{"compound": "GaInZnO₄", "space_group": "R3m, rhombohedral", "system": "substitutional phosphorus impurity at the oxygen site (P(O)), Wyckoff site 3a, coordination number 3 with Ga ligands, mean distance 1.91 Å, optimal growth conditions for this dopant, elemental-referenced chemical potentials -1.35 eV (P) and -3.07 eV (O)", "method": "r²SCAN with HSE06 band edges", "remark": "an unsure finite-size correction; not checked against measurements", "E_form at the VBM (q = +7) [eV]": -8.91}
{"compound": "clean (1̄11) surface of HfO₂ in the monoclinic phase", "system": "band of the torsion of CH3 bonded to N (the 3rd highest in wavenumber of 3 such; one mode per cell) at the reacting site after the step SiMe2(NMe2)2 → SiMe2(NMe2)* + NMe2*, cell area 1.3 nm²", "method": "PBEsol", "remark": "such values missed their lab check in r2SCAN+rVV10; the product may have lower forms; less sure, as it couples to atoms that were held", "ω_harm [cm^-1]": 290}